First-principles data

tetragonal AlGa6N8Y (space group P-42m), V_{N}^{×} center (next to 3 Ga and 1 Y), 32-atom cell, from the pure elements
functional: HSE
remark: doubtful: it includes the strain energy of another functional's geometry
formation energy: 3.1 eV

ZrFe6P4 (space group P-6m2), neutral Fe vacancy (12-fold site), 33-atom cell, from the pure elements
functional: r2SCAN-L
remark: doubtful: it includes the strain energy of another functional's geometry
formation energy: 0.8 eV

orthorhombic As2BGa (space group Fmm2), As_{Ga}^{×} center (site 2 of 2), 32-atom cell, from the pure elements
functional: SCAN
remark: doubtful: it includes the strain energy of another functional's geometry
formation energy: 1.9 eV

tetragonal Cd2CuGaTe4 (space group I-42m), V_{Cd}^{×} center, 32-atom cell, from the pure elements
functional: r²SCAN
formation energy: 2.1 eV

Mn2Ni3Ge (space group R-3m), neutral Ge vacancy, 24-atom cell, from the pure elements
functional: r2SCAN+rVV10
remark: doubtful: it includes the strain energy of another functional's geometry
formation energy: 2.8 eV

tetragonal Ir2Si2Sr (space group I4/mmm), N_{i}^{×} center, 25-atom cell, from the pure elements
functional: HSE
remark: doubtful: it includes the strain energy of another functional's geometry
formation energy: -1.5 eV

tetragonal AgLa4Mg3 (space group P4/mmm), N_{i}^{×} center, 32-atom cell, from the pure elements
functional: DFT-LDA
remark: doubtful: it includes the strain energy of another functional's geometry
formation energy: -2.8 eV

TaNbMoRh (space group F-43m), neutral Rh-on-Nb antisite, 32-atom cell, from the pure elements
functional: AM05
remark: doubtful: it includes the strain energy of another functional's geometry
formation energy: 0.3 eV

monoclinic Au5Cu7 (space group C2/m), V_{Cu}^{×} center (site 4 of 4), 36-atom cell, Au-rich
functional: HSE
remark: doubtful: it includes the strain energy of another functional's geometry
formation energy: 0.7 eV

trigonal ordered Hf0.5Ti0.5S0.25Se1.75 (space group P3m1), S_{Se}^{×} center (site 5 of 7), 36-atom cell, from the pure elements
functional: DFT-LDA
remark: doubtful: it includes the strain energy of another functional's geometry
formation energy: -0.6 eV

SrNi2Si2N (space group I4/mmm), neutral Si-on-Ni antisite, 30-atom cell, from the pure elements
functional: GGA-PBEsol
formation energy: 1.1 eV

cubic CuS8Sc5 (space group F-43m), V_{S}^{×} center (next to 4 Sc), 28-atom cell, from the pure elements
functional: PET-OMat-S (machine-learned potential)
formation energy: 4.2 eV

LaSTe2, V_{Te}^{×} center in a sheet, 32-atom cell, from the pure elements
functional: r²SCAN
remark: doubtful
formation energy: 0.5 eV

tetragonal ordered Hf1.5Ti0.5CN (space group P4/mmm), V_{C}^{×} center (next to 6 Hf), 32-atom cell, from the pure elements
functional: HSE
remark: doubtful: it includes the strain energy of another functional's geometry
formation energy: 2.0 eV

rhombohedral CdSe (space group R3m), V_{Se}^{×} center (site 3 of 3), 42-atom cell, Cd-rich
functional: PET-MAD-S 1.6+D3(BJ) (machine-learned potential)
formation energy: 1.6 eV

trigonal IMgO6Tl (space group P312), Tl_{i}^{×} center, 27-atom cell, from the pure elements
functional: r²SCAN
formation energy: 3.3 eV

cubic AsMgPt (space group F-43m), As_{Pt}^{×} center, 48-atom cell, from the pure elements
functional: PET-OMAD-S (machine-learned potential)
formation energy: 1.3 eV

Ti3AlC (space group Cmcm), neutral Ti vacancy (15-fold site), 30-atom cell, from the pure elements
functional: PET-OMat-S (machine-learned potential)
formation energy: 3.9 eV

trigonal F6GaLiTl2 (space group P-3m1), Li_{i}^{×} center, 30-atom cell, from the pure elements
functional: MACE-MPA-0 (machine-learned potential)
formation energy: -1.6 eV

rhombohedral ordered Ga0.25Al0.75P0.25Sb0.75 (space group R3m), V_{Al}^{×} center (site 2 of 3), 32-atom cell, from the pure elements
functional: HSE
remark: doubtful: it includes the strain energy of another functional's geometry
formation energy: 3.2 eV

K2IrF6 (space group P-3m1), neutral F vacancy, 27-atom cell, from the pure elements
functional: SevenNet-0 (machine-learned potential)
formation energy: 2.9 eV

tetragonal CoRuSi2Sr2 (space group P-4m2), V_{Sr}^{×} center, 24-atom cell, from the pure elements
functional: HSE
remark: doubtful: it includes the strain energy of another functional's geometry
formation energy: 2.3 eV

Ti4CrCN4 (space group C2/m), neutral C-on-N antisite (next to 2 Cr and 4 Ti), 30-atom cell, from the pure elements
functional: PET-OMat-S (machine-learned potential)
remark: not the ground state
formation energy: 1.5 eV

YCuAs2 (space group C2/m), neutral Cu interstitial, 32-atom cell, from the pure elements
functional: SevenNet-l3i5 (machine-learned potential)
formation energy: 0.3 eV

tetragonal O4PbTi (space group I4_1md), V_{Ti}^{×} center, 24-atom cell, from the pure elements
functional: GGA-PBEsol
remark: doubtful: the cell's symmetry or starting geometry may have kept it from a lower structure
formation energy: 15.4 eV

triclinic Al3Ga2Zn2 (space group P-1), V_{Ga}^{×} center, 28-atom cell, from the pure elements
functional: PET-OMat-S (machine-learned potential)
remark: doubtful: it relaxed to a cell whose proportions differ from the given one's by over 8%
formation energy: 0.2 eV

tetragonal Ag3Al4CuLa2 (space group P-4m2), Cu_{Ag}^{×} center (4-fold site), 40-atom cell, from the pure elements
functional: HSE
remark: doubtful: it includes the strain energy of another functional's geometry
formation energy: -0.1 eV

Ti12NiAl3 (space group P4/mmm), neutral Ti vacancy (site 4 of 5), 32-atom cell, from the pure elements
functional: GGA-PBEsol
formation energy: 1.7 eV

monoclinic ordered In2.5Ga0.5N2As (space group Cm), V_{In}^{×} center (site 2 of 5), 24-atom cell, from the pure elements
functional: GGA-PBEsol
remark: doubtful: it relaxed to a cell whose proportions differ from the given one's by over 8%
formation energy: 3.6 eV

tetragonal Rh12ScZr3 (space group P4/mmm), V_{Rh}^{×} center (site 3 of 5), 32-atom cell, from the pure elements
functional: r2SCAN+D3(BJ)
formation energy: 2.4 eV

YAu2Al2 (space group I4/mmm), neutral Y vacancy, 25-atom cell, from the pure elements
functional: SCAN+rVV10
remark: doubtful: it includes the strain energy of another functional's geometry
formation energy: 4.6 eV

trigonal Pb3SSe5Sn3 (space group P3m1), Sn_{Se}^{×} center (site 2 of 5), 36-atom cell, from the pure elements
functional: r²SCAN
formation energy: 2.4 eV